We ran r2SCAN+rVV10 on P2Te2S9 (Cc) and found that its number of 3p electrons per phosphorus atom in filled states is 2.8, its number of 5s electrons per tellurium atom in filled states is 1.9, its band center ε_5s − E_VBM of occupied Te states is -11.57 eV, its number of 5p electrons per tellurium atom in filled states is 3.1, its number of 3p electrons per sulfur atom in filled states is 4.5 and its band center ε_3p − E_VBM of occupied S states is -2.50 eV. We ran DFT (r2SCAN) on Ba4PbTi3O12 (Im-3m) and found that its number of 3d electrons per titanium atom in filled states is 2.0, its band center ε_3d − E_VBM of occupied Ti states is -2.81 eV, its number of 2p electrons per oxygen atom in filled states is 5.1 and its band center ε_2p − E_VBM of occupied O states is -1.92 eV.